SnTeSe4 in C2/m, No. 12 | HSE06+D3(BJ) | E_f: -0.2 eV atom⁻¹